Computed values

r²SCAN run on Au₂Mo₃ (No. 139), with the lattice vectors of Ta₃Au₂ finished: mean distance to the nearest neighbour = 2.745 Å, mean distance from the Mo site to its 14 nearest neighbours = 2.986 Å
r²SCAN run on CdCN2 (R-3m), +3.6% shear strain between [11-20] and [1-100] finished: mean distance to the nearest neighbour = 1.509 Å, shortest distance from N to its first shell of neighbours = 1.228 Å, longest distance from N to its first shell of neighbours = 1.228 Å
r²SCAN run on OsScLa (No. 129) (remark: doubtful: two programs disagree under PBEsol) finished: mean distance to the nearest neighbour = 2.649 Å, lattice constant c = 6.671 Å
HSE06+D3 run on ZrS₂Br₂ (No. 12), under biaxial strain of +2% in the (001) plane, other dimensions fixed finished: mean distance to the nearest neighbour = 2.427 Å, shortest distance from S to its first shell of neighbours = 2.038 Å, longest distance from S to its first shell of neighbours = 2.038 Å
HSE06 run on aluminum niobate (No. 65), [100] axis strained by +3%, remaining dimensions unchanged finished: mean distance to the nearest neighbour = 1.957 Å, shortest distance from Nb to its first shell of neighbours = 1.973 Å, longest distance from Nb to its first shell of neighbours = 1.999 Å
PBEsol run on HgPbSe (P3m1), on the lattice of HgSnSe finished: mean distance to the nearest neighbour = 2.920 Å, mean distance from the Pb site to its 6 nearest neighbours = 3.005 Å
r2SCAN+D3(BJ) run on α-Bi₂SeO₅, [001] axis strained by +1.6%, remaining dimensions unchanged finished: mean distance to the nearest neighbour = 1.929 Å, shortest distance from Bi to its first shell of neighbours = 2.062 Å, longest distance from Bi to its first shell of neighbours = 2.258 Å
HSE06 run on BaNiO2 (Cmcm), +3.6% shear strain between [001] and [010] finished: mean distance to the nearest neighbour = 2.075 Å, shortest distance from Ni to its first shell of neighbours = 1.874 Å, longest distance from Ni to its first shell of neighbours = 1.874 Å
HSE06 run on ordered Mg₀.₂₅Hg₀.₇₅S (No. 156), under +2.25% shear between [1-100] and [0001] finished: mean distance to the nearest neighbour = 2.522 Å, shortest distance from Mg to its first shell of neighbours = 2.463 Å, longest distance from Mg to its first shell of neighbours = 2.494 Å
PBEsol run on AlGa₂P₂As (No. 164), with the lattice vectors of In₂AlP₂As finished: mean distance to the nearest neighbour = 2.661 Å, mean distance from the Ga site to its 6 nearest neighbours = 2.725 Å
r²SCAN run on TiHf₂GeO₈ (No. 65), with the lattice vectors of Hf₂SnGeO₈ finished: mean distance to the nearest neighbour = 1.974 Å, mean distance from the Ti site to its 6 nearest neighbours = 2.011 Å
r²SCAN run on RbCO₃ (No. 167), with the lattice vectors of CsCO₃ finished: mean distance to the nearest neighbour = 1.636 Å, mean distance from the Rb site to its 6 nearest neighbours = 3.099 Å
r²SCAN run on ZrZn (No. 164), with the lattice vectors of MgZr finished: mean distance to the nearest neighbour = 3.170 Å, mean distance from the Zn site to its 12 nearest neighbours = 3.193 Å
r²SCAN run on NaYO₂ (No. 166), with the lattice vectors of YCuO₂ finished: mean distance to the nearest neighbour = 2.000 Å, mean distance from the Na site to its 2 nearest neighbours = 1.923 Å
HSE06 run on cesium iodate (No. 160), with the lattice vectors of RbIO₃ (remark: doubtful: two programs disagree under PBEsol) finished: mean distance to the nearest neighbour = 2.066 Å
r²SCAN run on AuAlBa₂ (No. 38), with the lattice vectors of Ba₂MgAu finished: mean distance to the nearest neighbour = 3.021 Å, mean distance from the Al site to its 2 nearest neighbours = 2.641 Å